* Sc$_6$FeAg$_2$ in Amm2: DFT-r2SCAN net magnetization 0.16 μB per atom
* KAg$_4$F$_7$ in Cm: DFT-r2SCAN hole effective mass m$_h$* at 24° to the [101] axis 4.8 m_e, hole effective mass m$_h$* at 4° to the [10$\bar{1}$] axis 7.2 m_e, effective mass of holes in the b direction 15 m_e
* Zr2IrAl in P21/m: DFT-r2SCAN single-crystal elastic constant C46 -7.1 GPa
* Sr$_2$Pt$_2$Ga in C2/c: DFT-r2SCAN first-neighbor distance r(Pt–Ga) 2.57 Å, first-neighbor distance r(Sr–Pt) 3.14 Å